DFT results

Within r²SCAN on HSE06 geometries, Co_{Hf} in m-HfO2 (charge +2, spin 3/2, about C1 symmetry, nucleus: O with 3 Hf at 2.06 to 2.12 Å, 5.2 Å from the atom with the most spin) (remark: a lower, rearranged state exists; the ground state is unsure; in a test radical the isotropic part was over 25% off the all-electron value) is found to have a ¹⁷O A_iso of -6.01 MHz and an axial component of the ¹⁷O hyperfine tensor, (A∥ − A_iso)/2 of -5.84 MHz.
V_{Al} in sapphire (Al2O3) (charge +1, spin 1, about C1 symmetry, nucleus: O with 4 Al at 1.86 to 1.99 Å, 2.3 Å from the atom with the most spin) was studied in DD-PBE0 on HSE06 geometries (remark: the state is in doubt), where its ¹⁷O A_iso equals -14.9 MHz, its axial component of the ¹⁷O hyperfine tensor, (A∥ − A_iso)/2 equals -9.94 MHz, its ¹⁷O nuclear quadrupole coupling e²Qq/h equals 2.93 MHz and its integrated spin magnetization in the atom's Voronoi volume equals 0.111 electrons.